First-principles data

Q: What does DFT (r2SCAN) give for KHAs2O6 in P2_1/c?
A: The hydrostatic pressure coefficient of the energy gap is 71.8 meV/GPa, the calculated ∂E_g/∂(ln V) is -2.67 eV, the calculated volume deformation potential of the minimum direct band gap is -2.88 eV and the bulk modulus under hydrostatic loading is 37.2 GPa.

Q: What does r²SCAN+rVV10 give for Rb2NaGaSb2 in Ibam?
A: The hydrostatic pressure coefficient of the energy gap is -3.2 meV/GPa, the calculated ∂E_g/∂(ln V) is 0.06 eV, the calculated volume deformation potential of the minimum direct band gap is -0.26 eV and the bulk modulus under hydrostatic loading is 20.3 GPa.

Task: estimate the DFT (r2SCAN) result for Al5As3S3 in Pmm2.
Answer: hydrostatic pressure coefficient of the energy gap -59.1 meV/GPa, calculated ∂E_g/∂(ln V) 3.06 eV, calculated volume deformation potential of the minimum direct band gap 3.06 eV and bulk modulus under hydrostatic loading 51.7 GPa

Task: estimate the r²SCAN+rVV10 result for La2AsN in P2/c.
Answer: hydrostatic pressure coefficient of the energy gap -53.8 meV/GPa, calculated ∂E_g/∂(ln V) 2.83 eV, calculated volume deformation potential of the minimum direct band gap 2.63 eV and bulk modulus under hydrostatic loading 52.6 GPa

Task: estimate the DFT (r2SCAN) result for stannite copper cadmium tin sulfide in I-42m.
Answer: hydrostatic pressure coefficient of the energy gap 33.3 meV/GPa, calculated ∂E_g/∂(ln V) -2.40 eV, calculated volume deformation potential of the minimum direct band gap -2.40 eV and bulk modulus under hydrostatic loading 72.0 GPa

Task: estimate the r²SCAN+U result for Zn2Al3CrO8 in R-3m.
Answer: hydrostatic pressure coefficient of the energy gap 10.7 meV/GPa, calculated ∂E_g/∂(ln V) -2.23 eV, calculated volume deformation potential of the minimum direct band gap -2.23 eV, fractional change in magnetic moment per fractional change in volume 0.13 and bulk modulus under hydrostatic loading 209 GPa

Q: What does DFT (r2SCAN) give for Ba5Ru2O9(O2) in C2/c?
A: The hydrostatic pressure coefficient of the energy gap is -11.3 meV/GPa, the calculated ∂E_g/∂(ln V) is 1.00 eV, the calculated volume deformation potential of the minimum direct band gap is 0.79 eV, the fractional change in magnetic moment per fractional change in volume is 0.16 and the bulk modulus under hydrostatic loading is 88.8 GPa.

Task: estimate the DFT (r2SCAN) result for BaPtSeO6 in P312.
Answer: hydrostatic pressure coefficient of the energy gap 32.1 meV/GPa, calculated ∂E_g/∂(ln V) -3.42 eV, calculated volume deformation potential of the minimum direct band gap -3.70 eV and bulk modulus under hydrostatic loading 106 GPa

Task: estimate the DFT (r2SCAN) result for Sr3BN3 in P4/mmm.
Answer: hydrostatic pressure coefficient of the energy gap 20.8 meV/GPa, calculated ∂E_g/∂(ln V) -1.50 eV, calculated volume deformation potential of the minimum direct band gap -1.55 eV and bulk modulus under hydrostatic loading 72.3 GPa

Task: estimate the DFT (r2SCAN) result for BeSnN2 in I-42d.
Answer: hydrostatic pressure coefficient of the energy gap 17.5 meV/GPa, calculated ∂E_g/∂(ln V) -2.97 eV, calculated volume deformation potential of the minimum direct band gap -2.97 eV and bulk modulus under hydrostatic loading 169 GPa

Task: estimate the r²SCAN+U result for Cs2TlFeF6 in Fm-3m.
Answer: hydrostatic pressure coefficient of the energy gap -120 meV/GPa, calculated ∂E_g/∂(ln V) 4.88 eV, calculated volume deformation potential of the minimum direct band gap 4.88 eV, fractional change in magnetic moment per fractional change in volume 0.02 and bulk modulus under hydrostatic loading 40.6 GPa

Q: What does DFT (r2SCAN) give for Ti3Sb2(PO4)6 in R3?
A: The hydrostatic pressure coefficient of the energy gap is 36.0 meV/GPa, the calculated ∂E_g/∂(ln V) is -1.78 eV, the calculated volume deformation potential of the minimum direct band gap is -1.47 eV and the bulk modulus under hydrostatic loading is 49.4 GPa.